We ran r2SCAN+rVV10 on the reaction CH3* + H* → CH4(g) (recombinative desorption) at two neighbouring top atoms (Ge-CH3 and Ge-H) on otherwise H-terminated Si(111) (1.15 nm² surface cell) (remark: this method missed its lab check on barriers; a state with two lone dangling bonds may have a lower, spin-polarized form) and found that its activation energy Ea is 2.58 eV and its reverse barrier from the adsorbed products is 1.26 eV.

We ran r2SCAN+rVV10 on the etch step (*Ge)(*Si)(*SiH)SiF + HF(g) + H2O(g) → (*Si)(*SiH)SiF2 + *GeH + H2O(g) (HF breaking the Si-Ge back bond, with H2O as the proton's relay; Ge in place of one of the site's Si neighbours) on H-terminated Si(100)-(2×1), one H per dimer atom (1.18 nm² surface cell) (remark: this method missed its lab check on barriers; a higher saddle may lie on the way; the saddle covers only a later part of the step) and found that its E(TS) − E(adsorbed state) is 1.07 eV and its TS energy relative to separated reactants is 0.15 eV.

We ran r2SCAN+rVV10 on the reaction [CHO2]* + MoCl5 → Cl* + [CHO2]MoCl4* at a full inhibitor layer of HCOOH (bound by HCOOH → CHO2* + ½ H2; 7.2 per nm²) on Mo(110) (clean surface) (1.54 nm² supercell) (remark: not checked against measurements; from a constrained structure, not a true saddle; the adsorbed precursor is ionized, so this holds only at about one per cell; the constraint may raise the top) and found that its surface reaction barrier starting from the adsorbed state is 0.94 eV.

We ran rev-vdW-DF2//r2SCAN+rVV10 on the reaction HfCp2Cl2 → C10H9Cl2Hf* + H* (by C-H scission, with the H going to the surface's N; HfCp2Cl2 = dichlorobis(cyclopentadienyl)hafnium) on bare TiN(100) (1.16 nm² cell) (remark: r2SCAN+rVV10 missed its lab check on barriers) and found that its surface reaction barrier starting from the adsorbed state is 0.82 eV and its TS energy relative to separated reactants is -0.21 eV.

When the reaction N-H* + HfCl4 → N-HfCl3* + HCl on amorphous Si2N2O (1.7 NH2/nm², 3.4 OH/nm², 3.4 NH/nm²) (1.18 nm² supercell) is calculated with r2SCAN+rVV10 (remark: this method missed its lab check on barriers; a lower path may exist; includes a surface proton's move; its edge-sharing tetrahedra may be unusually reactive; one patch of a glass that a learned potential made; the slab has a lower form), the surface reaction barrier starting from the adsorbed state is 1.61 eV.

We ran HSE06-D3(BJ)//r2SCAN+rVV10 with a ωB97M-V cluster correction on the ligand transfer O* + CCl4 → O-CCl3* + Cl*, which hands Cl to a top Si atom (originally bonded to 4 O) on amorphous SiO2 containing 1.4 free OH per nm² (1.45 nm² surface cell) (remark: not checked against measurements; one patch of a glass that a learned potential made; the saddle may be that of another motion; the site is in a strained three-membered ring; the surface is metastable, as it has a lower form) and found that its E(TS) − E(adsorbed state) is 2.54 eV, its TS energy relative to separated reactants is 1.93 eV, its Eb,rev is 3.66 eV and its overall barrier (largest rise from any state to a later one) is 2.54 eV.

When the reaction NH2* + imidazole → N2C3H3* + NH3 on amorphous Si3N4 film surface with NH2 and NH site densities of 4.3 and 4.3 nm⁻², respectively (1.16 nm² supercell) is calculated with rev-vdW-DF2//r2SCAN+rVV10 (remark: r2SCAN+rVV10 missed its lab check on barriers; its edge-sharing tetrahedra may be unusually reactive; one patch of a glass that a learned potential made; other bonds change too; the slab has a lower form), the surface reaction barrier starting from the adsorbed state is 1.63 eV and the TS energy relative to separated reactants is 0.73 eV.

When the reaction Cl* + H* → HCl(g) (recombinative desorption; both atoms leave one Ge atom) with both atoms from the first of two neighbouring top atoms that aren't dimerised (GeH-Cl and SnH-H) on otherwise H-terminated Ge(001)-(2×1) (2.56 nm² surface cell) is calculated with ωB97M-V//r2SCAN+rVV10 (remark: r2SCAN+rVV10 missed its lab check on barriers), the activation energy Ea is 2.21 eV and the reverse barrier from the adsorbed products is 0.96 eV.

When the reaction H2(g) + CH3* → H* + CH4(g) (exchange with a surface group; the molecule's H atom bonds to the surface group's C atom, and the rest of the molecule stays on the surface) at a surface Ga atom on otherwise clean GaN(11-20) surface (with an H-terminated N neighbour, 1.14 nm² supercell) is calculated with rev-vdW-DF2//r2SCAN+rVV10 (remark: not checked against measurements; a state may be no true minimum), the barrier height referenced to the adsorbed state is 1.17 eV and the overall reaction barrier, maximum energy rise from any state to a subsequent state, including product desorption is 1.17 eV.

We ran ωB97M-V//r2SCAN+rVV10 on the ligand transfer O* + TiF4 → O-TiF3* + F*, which hands F to a top Mo atom (originally bonded to 6 O) on bare α-MoO3(010) (1.29 nm² cell) (remark: not checked against measurements; a lower path may exist; the slab may be too thin) and found that its E(TS) − E(adsorbed state) is 1.12 eV, its TS energy relative to separated reactants is 0.65 eV, its Eb,rev is 0.00 eV and its overall barrier (largest rise from any state to a later one) is 1.12 eV.

We ran HSE06-D3(BJ)//r2SCAN+rVV10 on the reaction C2H5* → H* + C2H4(g) (β-hydride elimination; the group's β H atom goes to the Si atom that bore the alkyl) at two neighbouring atoms of a step's edge (Si-C2H5 and Si-H) on H-covered 4H-SiC(000-1) with bilayer steps, apart from the reacting sites (2.62 nm² surface cell) (remark: not checked against measurements) and found that its activation energy Ea is 3.41 eV and its reverse barrier from the adsorbed products is 2.25 eV.

When the reaction O-H* + O-Hf(NEtMe)3* → (O)2Hf(NEtMe)2* + HNEtMe (later ligand exchange; following O-H* + Hf(NEtMe)4 → O-Hf(NEtMe)3* + HNEtMe; the grafted Hf is bonded to two O and one OH of the surface) on hydroxylated m-ZrO2(001) with 7.5 bridging OH groups per nm² (1.07 nm² surface cell) is calculated with ωB97M-V//r2SCAN+rVV10 (remark: r2SCAN+rVV10 missed its lab check on barriers), the activation energy Ea is 0.54 eV, the reverse barrier from the adsorbed products is 1.40 eV and the overall reaction barrier, maximum energy rise from any state to a subsequent state, including product desorption is 1.50 eV.